First-principles data

1. Rh2FeGe in I4/mmm: r2SCAN vF (rms) 7.47 10⁵ m/s
2. YIr2 in P6_3/mmc: r2SCAN vF (rms) 3.19 10⁵ m/s
3. NaCaCu2O4 in Amm2: r2SCAN vF (rms) 4.49 10⁵ m/s, r2SCAN plasma frequency spread Δωp (max − min) 4.61 eV
4. WAl5 in P6_322: r2SCAN vF (rms) 7.89 10⁵ m/s
5. Y2Pd6B in P4/mmm: r2SCAN vF (rms) 3.79 10⁵ m/s, ratio of the second-smallest to the smallest plasma frequency 1.9
6. CaMg2NiIn2 in Cmcm: r2SCAN vF (rms) 6.04 10⁵ m/s, largest plasma frequency divided by the smallest 1.28
7. La4Pt3Si in Pmn2_1: r2SCAN vF (rms) 2.10 10⁵ m/s
8. ScNb3C4 in Pm-3m: r2SCAN vF (rms) 7.13 10⁵ m/s